Simulation summary

At the r2SCAN level, K2NiF4-type Ba2O4Sn shows an effective hole mass mh* along the direction of largest mass of 2.66 m₀, a splitting between the top two valence bands at the VBM of 0.73 eV, a closest approach in energy of the top valence band to the next lower band around the VBM of 0.15 eV and an abs(Ev↑ − Ev↓) of 0.00 eV.

According to r²SCAN+rVV10, the BiInO3(100)/MgAl2O4(110) interface has a work per unit area to separate the interface into two free surfaces of 2.59 J m-2, a shortest nearest-neighbor distance across the interface of 1.82 Å and an interface dipole (ID) of -0.264 eV.

At the r²SCAN+rVV10 level, 1L-PtS2/1L-Mo0.5W0.5S2 shows an E_bind of 16.1 meV/Å^2, a separation between the two sheets of 3.40 Å and an interfacial dipole shift of 0.0124 eV.

At the r²SCAN+rVV10 level, the LaMg3(100)/Mg(10-10) interface shows a work per unit area to separate the interface into two free surfaces of 1.55 J m-2, a shortest nearest-neighbor distance across the interface of 2.88 Å and a contact potential difference (CPD) of -0.446 eV.